Calculated properties

At the DFT (r2SCAN) level, Ni3Te2 in P21/m (at the r2SCAN equilibrium geometry, lattice constants ordered b < a < c) shows a ρ0λ from the directionally averaged conductivity in the constant-mean-free-path approximation of 16.0 ×10⁻¹⁶ Ω m².
According to DFT (r2SCAN), BaAl2Si2 in Cmcm (r2SCAN structure, axes a < c < b) has a product of bulk resistivity and electron mean free path for current along a, with constant mean free path of 44.8 ×10⁻¹⁶ Ω m², a b-axis ρ₀λ figure of merit in the constant-mean-free-path approximation of 54.8 ×10⁻¹⁶ Ω m², a (ρ₀λ)_c, constant mean free path of 77.0 ×10⁻¹⁶ Ω m² and a ρ0λ from the directionally averaged conductivity in the constant-mean-free-path approximation of 56.0 ×10⁻¹⁶ Ω m².
At the DFT-PBEsol level, ZrGa2 in Cmmm (relaxed using the r2SCAN functional, a the shortest axis and b the longest) shows a product of bulk resistivity and electron mean free path for current along a, with constant mean free path of 14.3 ×10⁻¹⁶ Ω m², a b-axis ρ₀λ figure of merit in the constant-mean-free-path approximation of 17.5 ×10⁻¹⁶ Ω m², a (ρ₀λ)_c, constant mean free path of 26.7 ×10⁻¹⁶ Ω m² and a ρ0λ from the directionally averaged conductivity in the constant-mean-free-path approximation of 18.2 ×10⁻¹⁶ Ω m².
At the LAK level, ZrSi2-type hafnium disilicide (remark: not checked against measurements) shows a product of bulk resistivity and electron mean free path for current along a, with constant mean free path of 19.6 ×10⁻¹⁶ Ω m², a b-axis ρ₀λ figure of merit in the constant-mean-free-path approximation of 40.3 ×10⁻¹⁶ Ω m², a (ρ₀λ)_c, constant mean free path of 15.9 ×10⁻¹⁶ Ω m² and a product of bulk resistivity and electron mean free path, averaged over current directions, with constant mean free path of 21.6 ×10⁻¹⁶ Ω m².
According to LAK, WNiP2 in P63/mmc (crystal structure from r2SCAN) has a product of bulk resistivity and electron mean free path for current along a, with constant mean free path of 23.9 ×10⁻¹⁶ Ω m², a (ρ₀λ)_c, constant mean free path of 21.6 ×10⁻¹⁶ Ω m² and a ρ0λ from the directionally averaged conductivity in the constant-mean-free-path approximation of 23.1 ×10⁻¹⁶ Ω m².
According to hybrid DFT (HSE06), rock-salt YSe in Fm-3m (r2SCAN structure) (remark: the lattice has imaginary phonons at 295 K in one or more functionals) has a ρ₀λ figure of merit in the constant-mean-free-path approximation of 10.8 ×10⁻¹⁶ Ω m².
At the r2SCAN with spin–orbit coupling level, inverse perovskite Ca3TlN (crystal structure from r2SCAN) shows a ρ₀λ figure of merit in the constant-mean-free-path approximation of 21.9 ×10⁻¹⁶ Ω m².
At the hybrid DFT (HSE06) level, Lu3Ni8Al in P63/mmc (crystal structure from r2SCAN) shows a product of bulk resistivity and electron mean free path for current along a, with constant mean free path of 24.7 ×10⁻¹⁶ Ω m², a (ρ₀λ)_c, constant mean free path of 12.5 ×10⁻¹⁶ Ω m² and a ρ0λ from the directionally averaged conductivity in the constant-mean-free-path approximation of 18.6 ×10⁻¹⁶ Ω m².
According to DFT-PBEsol, YPd in Cmcm (remark: not checked against measurements) has a product of bulk resistivity and electron mean free path for current along a, with constant mean free path of 11.9 ×10⁻¹⁶ Ω m², a b-axis ρ₀λ figure of merit in the constant-mean-free-path approximation of 21.5 ×10⁻¹⁶ Ω m², a (ρ₀λ)_c, constant mean free path of 8.67 ×10⁻¹⁶ Ω m² and a product of bulk resistivity and electron mean free path, averaged over current directions, with constant mean free path of 12.2 ×10⁻¹⁶ Ω m².
According to DFT (r2SCAN), Y2CdGe2 in P4/mbm (crystal structure from r2SCAN) has a product of bulk resistivity and electron mean free path for current along a, with constant mean free path of 39.3 ×10⁻¹⁶ Ω m², a (ρ₀λ)_c, constant mean free path of 21.3 ×10⁻¹⁶ Ω m² and a ρ0λ from the directionally averaged conductivity in the constant-mean-free-path approximation of 30.7 ×10⁻¹⁶ Ω m².
At the TASK level, TiRe in Pm-3m (remark: not checked against measurements) shows a ρ₀λ figure of merit in the constant-mean-free-path approximation of 6.24 ×10⁻¹⁶ Ω m².
According to r2SCAN with spin–orbit coupling, Zr3Hg in Pm-3n (r2SCAN structure) has a ρ₀λ figure of merit in the constant-mean-free-path approximation of 16.7 ×10⁻¹⁶ Ω m².
According to hybrid DFT (HSE06), NaZn4Sb3 in P63/mmc (r2SCAN structure) (remark: its Fermi surface is small, so slight doping could change this greatly; it has a gap, or nearly one, in some functional, so may be no metal) has a product of bulk resistivity and electron mean free path for current along a, with constant mean free path of 549 ×10⁻¹⁶ Ω m², a (ρ₀λ)_c, constant mean free path of 2400 ×10⁻¹⁶ Ω m² and a ρ0λ from the directionally averaged conductivity in the constant-mean-free-path approximation of 738 ×10⁻¹⁶ Ω m².
At the DFT-PBEsol level, Y3Tl5 in Cmcm (at the r2SCAN equilibrium geometry, lattice constants ordered b < a < c) shows a product of bulk resistivity and electron mean free path for current along a, with constant mean free path of 22.1 ×10⁻¹⁶ Ω m², a b-axis ρ₀λ figure of merit in the constant-mean-free-path approximation of 25.4 ×10⁻¹⁶ Ω m², a (ρ₀λ)_c, constant mean free path of 23.3 ×10⁻¹⁶ Ω m² and a ρ0λ from the directionally averaged conductivity in the constant-mean-free-path approximation of 23.5 ×10⁻¹⁶ Ω m².
According to DFT (r2SCAN), InNbS2 in P-6m2 (crystal structure from r2SCAN) has a product of bulk resistivity and electron mean free path for current along a, with constant mean free path of 22.5 ×10⁻¹⁶ Ω m², a (ρ₀λ)_c, constant mean free path of 37.6 ×10⁻¹⁶ Ω m² and a ρ0λ from the directionally averaged conductivity in the constant-mean-free-path approximation of 26.0 ×10⁻¹⁶ Ω m².
According to DFT-PBEsol, Ta2Be in I4/mcm (crystal structure from r2SCAN) has a product of bulk resistivity and electron mean free path for current along a, with constant mean free path of 13.5 ×10⁻¹⁶ Ω m², a (ρ₀λ)_c, constant mean free path of 8.10 ×10⁻¹⁶ Ω m² and a ρ0λ from the directionally averaged conductivity in the constant-mean-free-path approximation of 11.0 ×10⁻¹⁶ Ω m².
According to LAK, LaRh2Si2 in I4/mmm (crystal structure from r2SCAN) has a product of bulk resistivity and electron mean free path for current along a, with constant mean free path of 20.6 ×10⁻¹⁶ Ω m², a (ρ₀λ)_c, constant mean free path of 11.3 ×10⁻¹⁶ Ω m² and a ρ0λ from the directionally averaged conductivity in the constant-mean-free-path approximation of 16.2 ×10⁻¹⁶ Ω m².
At the LAK level, PtGe2 in Pnnm (r2SCAN structure, axes c < a < b) shows a product of bulk resistivity and electron mean free path for current along a, with constant mean free path of 21.7 ×10⁻¹⁶ Ω m², a b-axis ρ₀λ figure of merit in the constant-mean-free-path approximation of 13.8 ×10⁻¹⁶ Ω m², a (ρ₀λ)_c, constant mean free path of 19.2 ×10⁻¹⁶ Ω m² and a ρ0λ from the directionally averaged conductivity in the constant-mean-free-path approximation of 17.6 ×10⁻¹⁶ Ω m².
At the DFT-PBEsol level, TiCu4 in Pnma (at the r2SCAN equilibrium geometry, lattice constants ordered b < a < c) shows a product of bulk resistivity and electron mean free path for current along a, with constant mean free path of 17.2 ×10⁻¹⁶ Ω m², a b-axis ρ₀λ figure of merit in the constant-mean-free-path approximation of 12.8 ×10⁻¹⁶ Ω m², a (ρ₀λ)_c, constant mean free path of 18.0 ×10⁻¹⁶ Ω m² and a ρ0λ from the directionally averaged conductivity in the constant-mean-free-path approximation of 15.6 ×10⁻¹⁶ Ω m².
At the hybrid DFT (HSE06) level, Nb3Te4 in P63/m (crystal structure from r2SCAN) (remark: without dispersion, so weakly bound layers or chains may lie too far apart) shows a product of bulk resistivity and electron mean free path for current along a, with constant mean free path of 503 ×10⁻¹⁶ Ω m², a (ρ₀λ)_c, constant mean free path of 17.8 ×10⁻¹⁶ Ω m² and a ρ0λ from the directionally averaged conductivity in the constant-mean-free-path approximation of 49.9 ×10⁻¹⁶ Ω m².
According to RPBE, cubic Laves phase HfMo2 (remark: not checked against measurements) has a ρ₀λ figure of merit in the constant-mean-free-path approximation of 12.2 ×10⁻¹⁶ Ω m².
According to LAK, CsCl-type LiTl (crystal structure from r2SCAN) has a ρ₀λ figure of merit in the constant-mean-free-path approximation of 8.60 ×10⁻¹⁶ Ω m².
According to DFT-PBEsol, MoP2 in Cmc21 (r2SCAN structure, axes a < c < b) has a product of bulk resistivity and electron mean free path for current along a, with constant mean free path of 40.9 ×10⁻¹⁶ Ω m², a b-axis ρ₀λ figure of merit in the constant-mean-free-path approximation of 85.9 ×10⁻¹⁶ Ω m², a (ρ₀λ)_c, constant mean free path of 33.6 ×10⁻¹⁶ Ω m² and a ρ0λ from the directionally averaged conductivity in the constant-mean-free-path approximation of 45.6 ×10⁻¹⁶ Ω m².
At the r2SCAN with spin–orbit coupling level, B33 HfNi in Cmcm (r2SCAN structure, axes a < c < b) shows a product of bulk resistivity and electron mean free path for current along a, with constant mean free path of 11.5 ×10⁻¹⁶ Ω m², a b-axis ρ₀λ figure of merit in the constant-mean-free-path approximation of 15.5 ×10⁻¹⁶ Ω m², a (ρ₀λ)_c, constant mean free path of 17.9 ×10⁻¹⁶ Ω m² and a ρ0λ from the directionally averaged conductivity in the constant-mean-free-path approximation of 14.5 ×10⁻¹⁶ Ω m².